We ran r²SCAN on Al₁₂RhCu [#148] and found that its DOS within ~0.4 eV of EF is 0.346 states/eV per atom.
When Co2HfZr2S8 [C2/m] is calculated with PBEsol+SOC, the DOS within ~0.4 eV of EF is 0.472 states/eV per atom.
When WSn3S3Se5 [Pm] is calculated with r2SCAN+rVV10 (remark: doubtful: the average over energy may be far from the value at the Fermi level itself, and can even change the other way), the DOS within ~0.4 eV of EF is 0.247 states/eV per atom.
We ran r²SCAN on In₄AuNi₃Sr₄ [#6] and found that its DOS within ~0.4 eV of EF is 0.589 states/eV per atom.
We ran HSE06 on Rh₉CrV₂ [#123] (lattice parameters set to V₂CrCo₉ values) and found that its DOS within ~0.4 eV of EF is 0.395 states/eV per atom, its spin polarisation near the Fermi level is 21.47 % and its highest spin magnetic moment among all atomic sites is 2.190 μ_B.
When VSiC₂ [#156] (-1% strain applied along the [11-20] axis) is calculated with r²SCAN, the DOS within ~0.4 eV of EF is 0.348 states/eV per atom, the E_strain is 1.168 meV per atom and the uniaxial normal stress (compression negative) is -3.501 GPa.
When ordered Al₀.₈₇₅In₀.₁₂₅P [#164] is calculated with r²SCAN, the DOS within ~0.4 eV of EF is 0.179 states/eV per atom.
When CoMn₅Si₆ [#71] is calculated with PBEsol (remark: not the ground state), the DOS within ~0.4 eV of EF is 0.806 states/eV per atom, the spin polarisation near the Fermi level is 8.62 % and the highest spin magnetic moment among all atomic sites is 1.524 μ_B.
We ran HSE06 on PdRu₃Ti₈ [#123] and found that its DOS within ~0.4 eV of EF is 0.638 states/eV per atom.
When ScTl3C3 [P63/mmc] is calculated with PBEsol, the DOS within ~0.4 eV of EF is 0.214 states/eV per atom, the arithmetic mean of the Voigt and Reuss shear moduli is 43.34 GPa, the modulus of elasticity (Hill average) is 112.5 GPa, the elastic stiffness constant C11 is 192.2 GPa, the elastic stiffness constant C12 is 102.5 GPa and the elastic stiffness constant C13 is 51.04 GPa.
We ran PBEsol on Ca2Sc3Se6 [C2/m] and found that its DOS within ~0.4 eV of EF is 0.324 states/eV per atom, its arithmetic mean of the Voigt and Reuss shear moduli is 36.85 GPa, its modulus of elasticity (Hill average) is 90.55 GPa, its VRH Poisson's ratio is 0.229, its longitudinal sound speed in the polycrystalline material is 4.864 km/s and its S-wave velocity of the polycrystalline material is 2.884 km/s.
We ran r²SCAN on Pb₃SnIn₂Fe₆ [#44] (at 6 GPa) (remark: not the ground state) and found that its DOS within ~0.4 eV of EF is 0.510 states/eV per atom, its spin polarisation near the Fermi level is -26.31 % and its highest spin magnetic moment among all atomic sites is 2.545 μ_B.
When Ga₃Ru₈V₄Si [#47] (-2% strain applied along the [010] axis) is calculated with PBEsol, the DOS within ~0.4 eV of EF is 0.555 states/eV per atom, the E_strain is 5.434 meV per atom and the uniaxial normal stress (compression negative) is -6.499 GPa.
We ran LDA on Sn₄Rh [#152] and found that its DOS within ~0.4 eV of EF is 0.333 states/eV per atom.
When Cd₂Hg₅Te₇ [#166] is calculated with PBEsol, the DOS within ~0.4 eV of EF is 0.476 states/eV per atom.
When FePbTeO6 [P-31c] is calculated with PBEsol, the DOS within ~0.4 eV of EF is 0.342 states/eV per atom, the spin polarisation near the Fermi level is -98.22 %, the highest spin magnetic moment among all atomic sites is 1.648 μ_B and the configurational energy (P312 ordering taken as zero) is -0.561 meV per atom.